Computed values

Task: estimate the r2SCAN result for the Li<sub>i</sub>-Al<sub>Ge</sub> complex in α-germanium (at the measured lattice, charge 0, C3v symmetry, local vibrational mode: the highest of 4, shared by the defect's Al and Li).
Answer: isotope shift of the harmonic wavenumber (⁶Li in place of ⁷Li at the defect's Li) 10.3 cm-1

Q: What does r2SCAN+rVV10//rev-vdW-DF2 give for the reaction Co(acac)2(g) + 1/2 chd(g) → Co(s) + 9/2 C2H4(g) + 4 CO(g) (acac: acetylacetonate, chd: 1,3-cyclohexadiene) (remark: this method missed its lab check, putting depositions too far uphill)?
A: The electronic reaction energy is 7.98 eV, the reaction free energy with each gas at 1 bar (200 °C) is 1.95 eV, the reaction free energy with each gas at 1 bar (300 °C) is 0.83 eV and the reaction free energy with each gas at 1 bar (400 °C) is -0.29 eV.